Computed values

1. zinc-blende BeS, +1% (111) biaxial strain: r2SCAN meta-GGA calculated E_gap 3.57 eV [lab value: unstrained BeS (F-43m): band gap 5.5 eV]
2. FeIr2Mg3 [P4/mmm]: PBEsol+DMFT (remark: not the ground state) calculated E_gap 0.00 eV
3. LaCu2AsP [I4mm]: HSE06 hybrid DFT calculated E_gap 0.00 eV
4. Cu3BaO4 [Cmmm, no. 65], +1.5% strain applied along the [001] axis: DFT-LDA calculated E_gap 0.00 eV